First-principles data

GaAl₃Sb₂As₂ [No. 35] by rSCAN (remark: doubtful: it includes the strain energy of another functional's geometry) => mixing energy relative to Al₃GaSb₄ and Al₃GaAs₄ in the P-43m structure 36.76 meV/atom
Al₅Ga₂InP₈ [No. 6], neutral Al-on-Ga antisite defect (site 1 of 2), pure-element reservoirs, 32-atom supercell by SG4 => ΔEf -0.29 eV
VPd5 [Cmmm], (100) surface, 5.8 Å film by DFT-r2SCAN => DOS near EF (about ±0.2 eV) 0.876 states/eV per atom, maximum atom-resolved spin moment 1.956 μ_B
Co₄Au₃NaO₈ [No. 44] by DSH => calculated energy band gap 1.66 eV
Au₂PdNi₃Ta₂ [No. 21] by DFT (LDA) (remark: doubtful: it includes the strain energy of another functional's geometry) => mixing energy relative to TaPd₂Au and TaNi₂Au in the I4/mmm structure 30.21 meV/atom
Ba2CN2BrI [Cm], neutral N-on-Br antisite, 28-atom cell by DFT (LDA) (remark: doubtful: differences from other cells or methods may come from unequal k-meshes, smearings or other settings) => maximum atom-resolved spin moment 1.163 μ_B
TaNb14Mo [P4/mmm], neutral N interstitial, 32-atom cell by GAM => DOS near EF (about ±0.4 eV) 1.154 states/eV per atom
La3Pd2CuAl3 [P-62m], (10-10) surface, 6.3 Å film by DFT-HSE06 => DOS near EF (about ±0.2 eV) 0.517 states/eV per atom
AlZn₃ [No. 123], Ag-for-Zn substitution (next to 4 Al and 8 Zn), substitution level 1/24 by vdW-DF3-opt1 => DOS near EF (about ±0.4 eV) 0.295 states/eV per atom
Zr2WMo3 [R-3m] by DFT (LDA) => DOS near EF (about ±0.4 eV) 0.617 states/eV per atom
Rh₅Ge₂Si(100) surface [No. 55], slab thickness = 5.4 Å by DFT-HSE06 (remark: doubtful: it includes the strain energy of another functional's geometry) => surface energy 1.86 J m⁻²
Pt₅Rh₆Ta [No. 65] by MACE-MPA-0 (machine-learned potential) => G_VRH 112.5 GPa, modulus of elasticity (Hill average) 296.1 GPa, polycrystalline Poisson's ratio ν (Hill average) 0.316, polycrystalline longitudinal elastic wave velocity vl 5.057 km s⁻¹, shear sound speed (polycrystalline) 2.622 km s⁻¹, Debye temperature from elastic constants 354.3 K
SrH₂O₂ [No. 62], Ca-for-Sr substitution, substitution level 1/8 by rMS-RPBEl => calculated widest DOS gap near the Fermi level EF 4.728 eV, calculated E_LUMO − E_HOMO 4.728 eV
Bi₂AuPtBa [No. 11] by DFT-r2SCAN => unit-cell edge length a 5.032 Å, lattice parameter b 4.962 Å, lattice parameter c 11.04 Å, density 11.42 g/cc, ⟨dNN⟩ 2.925 Å, β angle of the conventional unit cell 91.47 degrees
Mn₃Cr₃Te₈ [No. 166], S-for-Te substitution (next to 3 Cr and 1 Mn), substitution level 1/16 by DFT-r2SCAN => unit-cell edge length a 8.103 Å, lattice parameter c 19.93 Å, average nearest-neighbor distance at the 4-coordinate dopant site 2.517 Å, change in average atomic volume -2.399 %
Bi₂Zn₂Ca(10-11) surface [No. 164], slab thickness = 7.0 Å by DFT-HSE06 => conduction band minimum below the vacuum level 3.80 eV
La2CoAlO6 [R-3], (11-20) surface, 10.7 Å film by BLYP (remark: doubtful: it includes the strain energy of another functional's geometry) => surface energy 1.11 J m⁻²
Ta3In2Se6 [R32], (10-11) surface, 15.1 Å film by DFT-r2SCAN => vacuum work function 4.12 eV
Rb₃O₄F(100) surface [No. 139], slab thickness = 10.1 Å by HSEsol (remark: doubtful: it includes the strain energy of another functional's geometry) => surface energy 0.16 J m⁻²
MoTi₄(110) surface [No. 87], slab thickness = 10.1 Å by r²SCAN+D3(BJ)-ATM => vacuum work function 3.48 eV
BeCa₂N₂(100) surface [No. 139], slab thickness = 3.5 Å by DFT-PBEsol => ionization potential 1.82 eV
CuNi(001) surface [No. 12], slab thickness = 4.2 Å by vdW-DF-cx => DOS near EF (about ±0.2 eV) 1.336 states/eV per atom, maximum atom-resolved spin moment 0.376 μ_B
TiZr₂HfN₄ [No. 119], neutral Zr-on-Ti antisite defect, pure-element reservoirs, 32-atom supercell by TM (remark: doubtful: it includes the strain energy of another functional's geometry) => ΔEf -0.31 eV
Pt3Pd [P63/mmc], (0001) surface, 9.3 Å film by DFT-r2SCAN => surface energy 1.43 J m⁻²